PBEsol ΔSCF on r²SCAN+rVV10 geometries gives a surface Hf atom (bonded to 4 O and 2 F, and to O of the adsorbate; 3.3 Å below the adsorbate-free surface's top heavy atom) beside intact adsorbed hexafluoroacetylacetone (enol) on amorphous HfO2 with 6.7 F per nm² (coverage 0.84 per nm²) (remark: its lab check passed, but had no case like this; one small patch, and a learned potential made the glass; the surface is metastable, as it has a lower form; a bond of the surface opens; less sure for a transition metal in a compound) a ΔBE(Hf 4f7/2) vs. the substrate peak of 0.85 eV.
PBEsol ΔSCF on r²SCAN+rVV10 geometries gives a Hf atom (in Cl2HHfO; bonded to O and 2 Cl, and to 3 O of the surface) of the adsorbed product of the step O-HfCl3* + H2O → O-HfCl2(OH)* + HCl (earlier: HfCl4 binds at O-H and loses Cl as HCl) on hydroxyl-covered monoclinic ZrO₂(001) with a bridging OH density of 7.5 × 10¹⁴ cm⁻² (surface concentration Γ = 0.93 nm⁻²) (remark: not checked against measurements; the product may have lower forms; less sure for a transition metal in a compound) a Hf 4f7/2 XPS peak shift in binding energy, referenced to Hf with 4 bonded Cl neighbours in HfCl₄ vapour of -2.55 eV.